DFT (r2SCAN) gives Sr5Ta3SbO15 in P3m1, no. 156 a mean electron mass of 0.99 m_e. DFT-PBEsol predicts that the (001) surface of Zr5Te4 in I4/m (5.7 Å film) has a work function of 3.71 eV. DFT (r2SCAN) predicts that TaSi3C4 in P3m1, no. 156 has a density of states within about 0.4 eV of the Fermi level of 0.240 states/eV per atom. AM05 predicts that the (001) surface of Au3Sn2Ge2 in C2/m (12.5 Å film) has a density of states within about 0.2 eV of the Fermi level of 0.437 states/eV per atom. DFT (LDA) gives a Pt2CuAl(100) slab in I4/mmm, no. 139 (4.0-Å-thick slab) (remark: doubtful: it includes the strain energy of another functional's geometry) a surface energy of 2.25 J/m2. hybrid DFT (HSE06) gives Ba2SnTeS6 in Pmn21, no. 31 (remark: doubtful: the result may have an error that comes from the set-up or the analysis) a median energy of the optical transitions of 4.593 eV. MS-B86bl predicts that a Hf6C3N2O(100) slab in C2/m, no. 12 (20.5-Å-thick slab) (remark: doubtful: it includes the strain energy of another functional's geometry) has a surface energy of 1.90 J/m2. SevenNet-l3i5 (machine-learned potential) gives the point defect N_O (next to 2 Zr) in Ba3Zr2TaO9 in P-3m1, no. 164 (substituted fraction x = 1/18) a substitution energy of 2.41 eV. DFT (r2SCAN) gives MgCdZnSe3 in Imm2, no. 44 a mean electron mass of 0.15 m_e. DFT-PBEsol predicts that the (100) surface of NaLiTe in P4/nmm (6.7 Å film) has an electron affinity of 2.98 eV. DFT (r2SCAN) gives Ti2PtSiGe in Pmc21, no. 26 a mean distance from Ge to its 9 nearest neighbours of 2.613 Å. AM05 predicts that the point defect Ge_Mn in Heusler MnCo2Si (substituted fraction x = 1/8) has a density of states within about 0.4 eV of the Fermi level of 0.423 states/eV per atom, a spin polarisation near the Fermi level of 38.27 %, a net spin moment of the cell of 37.02 μB and a largest spin moment on one atom of 2.988 μB. DFT (r2SCAN) predicts that Ga substituting for In (site 2 of 2) in Sc12ZrIn3 in P4/mmm (1 in 6) has a substitution energy of 0.15 eV. MACE-MPA-0 (machine-learned potential) gives the (110) surface of FePtCu in Imm2 (8.6 Å film) a surface energy of 1.47 J/m2. DFT (LDA) predicts that Ca4Ag3AuPb8 in I-42m, no. 121 has a density of states within about 0.4 eV of the Fermi level of 0.475 states/eV per atom. DFT-PBEsol gives SnSiGe2Se8 in C2, no. 5 an energy of formation of -0.28 eV/atom. DFT (r2SCAN) predicts that the point defect Va_Mg× in D019 Mg3Y (supercell size: 24 atoms) has a mean outward shift of the defect site's first shell of neighbours of 0.005 Å and a largest shift of a host atom of 0.338 Å. M05 gives Tl substituting for In in ZnInAlTe4 in I-4 (1 in 8) a calculated widest gap near the Fermi level of 2.457 eV and a calculated gap between filled and empty levels of 2.457 eV. PET-MAD-S 1.6 (machine-learned potential) predicts that Zr3CP in Cmcm has an energy of formation of -1.21 eV/atom. r2SCAN+rVV10 gives a Na2SrCoO4(100) slab in I-4, no. 82 (8.5-Å-thick slab) an ionization energy of 5.19 eV. DFT (LDA) gives an Au8CuGe2(010) slab in C2/m, no. 12 (10.6-Å-thick slab) a density of states within about 0.2 eV of the Fermi level of 0.360 states/eV per atom. BEEF-vdW gives a Ca6AgGa5(010) slab in Cmmm, no. 65 (15.3-Å-thick slab) (remark: doubtful: the cells may differ in a second way, such as a distortion that only some of them made, so their differences needn't come from the stated change) a work function of 3.35 eV. DFT (LDA) gives the (101) surface of Mg4NiCu in P4/mcc (8.0 Å film) a work function of 3.86 eV. SevenNet-0 (machine-learned potential) predicts that ScNbRuRh in F-43m, no. 216 has an energy of formation of -0.60 eV/atom.